Calculated properties

SnCe$_{3}$Na$_{4}$S$_{8}$ (R$\bar{3}$m) by r²SCAN → Ce 4f orbital occupancy per atom 1.1, Ce 4f-band center vs. E$_{F}$ (occupied states) -0.62 eV
potassium electro-sodalite (Al$_{3}$K$_{4}$Si$_{3}$O$_{12}$) by r²SCAN → O 2p orbital occupancy per atom 5.2, centroid of the occupied O 2p PDOS (E$_{VBM}$ = 0) -6.49 eV
Ca$_{6}$Ge$_{2}$N (Fm$\bar{3}$m) by r²SCAN → Ge 4s orbital occupancy per atom 1.7, centroid of the occupied Ge 4s PDOS (E$_{VBM}$ = 0) -7.37 eV, Ge 4p orbital occupancy per atom 4.4, centroid of the occupied Ge 4p PDOS (E$_{VBM}$ = 0) -1.11 eV, N 2p orbital occupancy per atom 4.9, centroid of the occupied N 2p PDOS (E$_{VBM}$ = 0) -2.82 eV
Ce$_{3}$CaRb$_{3}$S$_{8}$ (R$\bar{3}$m) by r2SCAN+rVV10 → Rb 4p orbital occupancy per atom 6.0, Rb 4p-band center vs. E$_{F}$ (occupied states) -11.11 eV, Ce 5d orbital occupancy per atom 2.0, Ce 4f orbital occupancy per atom 1.0, Ce 4f-band center vs. E$_{F}$ (occupied states) -1.18 eV, S 3p orbital occupancy per atom 4.8
CrHgF$_{6}$ (P$\bar{1}$) by r2SCAN+U → Hg 5d orbital occupancy per atom 9.9, centroid of the occupied Hg 5d PDOS (E$_{VBM}$ = 0) -4.20 eV, Cr 3d orbital occupancy per atom 3.6, centroid of the occupied Cr 3d PDOS (E$_{VBM}$ = 0) -3.36 eV, F 2p orbital occupancy per atom 5.6, centroid of the occupied F 2p PDOS (E$_{VBM}$ = 0) -3.25 eV
Sr$_{8}$AsN$_{4}$ (F$\bar{4}$3m) by r2SCAN+rVV10 → As 4s orbital occupancy per atom 1.8, centroid of the occupied As 4s PDOS (E$_{VBM}$ = 0) -9.25 eV, As 4p orbital occupancy per atom 4.9, centroid of the occupied As 4p PDOS (E$_{VBM}$ = 0) -1.14 eV, N 2p orbital occupancy per atom 4.8, centroid of the occupied N 2p PDOS (E$_{VBM}$ = 0) -0.97 eV
CoCs$_{3}$O$_{2}$ (Pnma) by r2SCAN+rVV10 → Cs 5p orbital occupancy per atom 5.9, centroid of the occupied Cs 5p PDOS (E$_{VBM}$ = 0) -9.91 eV, Co 3d orbital occupancy per atom 7.5, centroid of the occupied Co 3d PDOS (E$_{VBM}$ = 0) -1.69 eV, O 2p orbital occupancy per atom 5.3, centroid of the occupied O 2p PDOS (E$_{VBM}$ = 0) -3.25 eV
La5GaGe2 (I4/mcm) by r²SCAN → Ga 4p orbital occupancy per atom 2.3, Ga 4p-band center vs. E$_{F}$ (occupied states) -1.10 eV, Ge 4s orbital occupancy per atom 1.3, Ge 4s-band center vs. E$_{F}$ (occupied states) -8.03 eV, Ge 4p orbital occupancy per atom 2.8, Ge 4p-band center vs. E$_{F}$ (occupied states) -1.99 eV
Ba$_{4}$NBr$_{3}$ (Pmn2$_{1}$) by r2SCAN+rVV10 → Ba 5p orbital occupancy per atom 5.9, centroid of the occupied Ba 5p PDOS (E$_{VBM}$ = 0) -14.15 eV, N 2p orbital occupancy per atom 4.7, centroid of the occupied N 2p PDOS (E$_{VBM}$ = 0) -1.89 eV, Br 4p orbital occupancy per atom 5.7, centroid of the occupied Br 4p PDOS (E$_{VBM}$ = 0) -5.09 eV
Ta2Ru3Sn (Pmmm) by r²SCAN → Sn 5p orbital occupancy per atom 2.6, Sn 5p-band center vs. E$_{F}$ (occupied states) -4.80 eV
InCe$_{3}$Tl$_{4}$Se$_{8}$ (R$\bar{3}$m) by r2SCAN+rVV10 → Ce 4f orbital occupancy per atom 1.2, Ce 4f-band center vs. E$_{F}$ (occupied states) -0.28 eV
Tl3Ce3InS8 (R-3m) by r2SCAN+rVV10 → Ce 4f orbital occupancy per atom 1.1, Ce 4f-band center vs. E$_{F}$ (occupied states) -0.62 eV
spinel Cr$_{2}$FeS$_{4}$ (Fd$\bar{3}$m) by r²SCAN → Fe 3d orbital occupancy per atom 6.3, centroid of the occupied Fe 3d PDOS (E$_{VBM}$ = 0) -3.31 eV, Cr 3d orbital occupancy per atom 4.7, centroid of the occupied Cr 3d PDOS (E$_{VBM}$ = 0) -2.78 eV, S 3p orbital occupancy per atom 4.8, centroid of the occupied S 3p PDOS (E$_{VBM}$ = 0) -3.83 eV
GaFeCrV (F$\bar{4}$3m) by r²SCAN → Ga 4s orbital occupancy per atom 1.2, Ga 4s-band center vs. E$_{F}$ (occupied states) -7.82 eV, Ga 4p orbital occupancy per atom 2.8, Ga 4p-band center vs. E$_{F}$ (occupied states) -3.66 eV
Li2NbO3 (P-1) by r²SCAN → Nb 4d orbital occupancy per atom 2.9, Nb 4d-band center vs. E$_{F}$ (occupied states) -5.04 eV, O 2p orbital occupancy per atom 5.1, O 2p-band center vs. E$_{F}$ (occupied states) -5.20 eV
MnCuFrF$_{6}$ (P$\bar{1}$) by r2SCAN+U → Cu 3d orbital occupancy per atom 9.1, centroid of the occupied Cu 3d PDOS (E$_{VBM}$ = 0) -1.98 eV, Mn 3d orbital occupancy per atom 4.8, centroid of the occupied Mn 3d PDOS (E$_{VBM}$ = 0) -4.10 eV, F 2p orbital occupancy per atom 5.7, centroid of the occupied F 2p PDOS (E$_{VBM}$ = 0) -4.31 eV